[r2SCAN] Al₂InZr (#123): bulk modulus K = 100 GPa
[RPBE] MoPd2 (C2/m), (001) surface: RPBE adsorption energy of H = -0.29 eV, adsorption energy of OH calculated with the RPBE functional = 0.88 eV, RPBE-calculated ΔE_ads(H) − ΔE_ads(OH) = -1.17 eV
[r2SCAN] Zn₃Si₂P₂Se₄ (#122): magnetic moment = 0.00 μ_B/atom
[HSE06] TiVO₇P (#85): magnetic moment = 0.00 μ_B/atom